DFT results

Q: What does DFT-LDA give for tetragonal MgCdTe2 in P-4m2, No. 115 (biaxially strained by +3% in the (001) plane)?
A: The calculated band gap is 1.3 eV.

Q: What does DFT (r2SCAN) give for triclinic CuGeF6 in P-1, No. 2 (under biaxial strain of -1.5% in the (001) plane, other dimensions fixed)?
A: The largest spin moment on one atom is 0.818 μB, the energy relative to the unstrained cell is 1.198 meV/atom and the mean in-plane stress, positive in tension is -1.162 GPa.